According to r²SCAN, AlPO<sub>4</sub> (aluminium orthophosphate) (I-4, no. 82) (at T = 300 K) has a κ<sub>L</sub> along a of 10 W m-1 K-1, a LTC along the b-axis of 10 W m-1 K-1 and a lattice part of the thermal conductivity along c of 7.2 W m-1 K-1.
At the r²SCAN level, Ca<sub>10</sub>P<sub>6</sub>O<sub>24</sub>Se (P-3, no. 147) (at T = 300 K) shows a phonon thermal conductivity (κ<sub>ph</sub>) of 1.4 W m-1 K-1, an isotopically pure lattice thermal conductivity of 1.4 W m-1 K-1, a lattice component of thermal diffusivity of 0.63 mm²/s and a heat-capacity-weighted anharmonic phonon linewidth as a percentage of frequency of 3.6.
According to r2SCAN+rVV10, TeS (P1) (at 300 K) has a κ<sub>L</sub> along a of 1.3 W m-1 K-1, a LTC along the b-axis of 1.1 W m-1 K-1 and a lattice part of the thermal conductivity along c of 2.2 W m-1 K-1.
At the r²SCAN level, α-cristobalite gallium(III) phosphate (at T = 300 K) shows a phonon thermal conductivity (κ<sub>ph</sub>) of 6.0 W m-1 K-1, an isotopically pure lattice thermal conductivity of 6.0 W m-1 K-1, a κ<sub>L</sub> at 100 nm grain size of 4.2 W m-1 K-1, a lattice component of thermal diffusivity of 3.2 mm²/s and a heat-capacity-weighted anharmonic phonon linewidth as a percentage of frequency of 2.1.
At the r2SCAN+rVV10 level, NaK<sub>2</sub>BP<sub>2</sub> (C2/m, no. 12) (at T = 300 K) shows a LTC along the b-axis of 1.4 W m-1 K-1.
According to r²SCAN, Na2SO3 (P-3) (at 300 K) has a κ<sub>L</sub> along a of 1.5 W m-1 K-1, a LTC along the b-axis of 1.5 W m-1 K-1 and a lattice part of the thermal conductivity along c of 1.1 W m-1 K-1.
At the r²SCAN level, BaSeO<sub>4</sub> (barium selenate) (I4<sub>1</sub>/a, no. 88) (at T = 300 K) shows a phonon thermal conductivity (κ<sub>ph</sub>) of 1.6 W m-1 K-1, an isotopically pure lattice thermal conductivity of 1.6 W m-1 K-1, a κ<sub>L</sub> at 100 nm grain size of 1.4 W m-1 K-1, a lattice component of thermal diffusivity of 0.81 mm²/s and a heat-capacity-weighted anharmonic phonon linewidth as a percentage of frequency of 3.4.
According to r²SCAN, Cr2(CN2)3 (R-3c) (at 600 K) has a phonon thermal conductivity (κ<sub>ph</sub>) of 12 W m-1 K-1, an isotopically pure lattice thermal conductivity of 12 W m-1 K-1, a κ<sub>L</sub> at 100 nm grain size of 8.2 W m-1 K-1, a lattice component of thermal diffusivity of 3.9 mm²/s and a heat-capacity-weighted anharmonic phonon linewidth as a percentage of frequency of 3.2.
According to r²SCAN, Rh<sub>2</sub>(SO<sub>4</sub>)<sub>3</sub> (dirhodium trisulfate) (R-3, no. 148) (at T = 600 K) has a phonon thermal conductivity (κ<sub>ph</sub>) of 1.6 W m-1 K-1, an isotopically pure lattice thermal conductivity of 1.6 W m-1 K-1, a κ<sub>L</sub> at 100 nm grain size of 1.5 W m-1 K-1, a lattice component of thermal diffusivity of 0.56 mm²/s and a heat-capacity-weighted anharmonic phonon linewidth as a percentage of frequency of 4.3.
According to r²SCAN, Sr<sub>2</sub>CN<sub>2</sub>Cl<sub>2</sub> (C2/m, no. 12) (at T = 600 K) has a κ<sub>L</sub> along a of 2.7 W m-1 K-1 and a lattice part of the thermal conductivity along c of 1.9 W m-1 K-1.
According to r²SCAN, K<sub>2</sub>CaSi<sub>2</sub>O<sub>8</sub>C (P6<sub>3</sub>22, no. 182) (at T = 300 K) has a phonon thermal conductivity (κ<sub>ph</sub>) of 2.4 W m-1 K-1, an isotopically pure lattice thermal conductivity of 2.4 W m-1 K-1, a κ<sub>L</sub> at 100 nm grain size of 2.2 W m-1 K-1, a lattice component of thermal diffusivity of 1.2 mm²/s and a heat-capacity-weighted anharmonic phonon linewidth as a percentage of frequency of 3.0.
According to r²SCAN, OsNa<sub>4</sub>H<sub>6</sub> (R-3c, no. 167) (at T = 300 K) has a κ<sub>L</sub> along a of 2.5 W m-1 K-1 and a LTC along the b-axis of 2.5 W m-1 K-1.
At the r²SCAN level, Ca<sub>4</sub>CN<sub>4</sub> (Pnma, no. 62) (at T = 300 K) shows a κ<sub>L</sub> along a of 2.1 W m-1 K-1, a LTC along the b-axis of 6.2 W m-1 K-1 and a lattice part of the thermal conductivity along c of 1.9 W m-1 K-1.
At the r²SCAN level, RbZr<sub>2</sub>(PO<sub>4</sub>)<sub>3</sub> (rubidium zirconium phosphate) (R-3c, no. 167) (at T = 300 K) shows a κ<sub>L</sub> along a of 1.6 W m-1 K-1, a LTC along the b-axis of 1.6 W m-1 K-1 and a lattice part of the thermal conductivity along c of 1.7 W m-1 K-1.
According to r2SCAN+rVV10, Pt(NO<sub>3</sub>)<sub>2</sub> (platinous nitrate) (P2<sub>1</sub>/c, no. 14) (at T = 300 K) has a phonon thermal conductivity (κ<sub>ph</sub>) of 4.1 W m-1 K-1, an isotopically pure lattice thermal conductivity of 4.1 W m-1 K-1, a κ<sub>L</sub> at 100 nm grain size of 3.0 W m-1 K-1, a lattice component of thermal diffusivity of 2.0 mm²/s and a heat-capacity-weighted anharmonic phonon linewidth as a percentage of frequency of 1.5.
According to r²SCAN, barytocalcite barium calcium carbonate (at T = 300 K) has a κ<sub>L</sub> along a of 1.5 W m-1 K-1 and a LTC along the b-axis of 1.9 W m-1 K-1.